{"compound": "near-interface iron interstitial in SiO2/Si(001) model 2", "system": "1.5 Å into the Si from interface 1, bonded to 4 O at charge +2, bonded to 6 Si at charge -2", "method": "hybrid DFT (HSE06)", "remark": "one site in one model; one charge is only metastable; includes a wider rearrangement of the stack; the defect moves or rebonds away from this site", "0/-1 trap level above the silicon valence band edge [eV]": 1.76, "depth of the (0/-1) transition level below the Si conduction band edge [eV]": -0.63, "trap energy E_T − E_V for the 0/-1 transition, with respect to the a-SiO2 valence band [eV]": 5.52, "trap level (0/-1) below E_C of a-SiO2 [eV]": 1.95}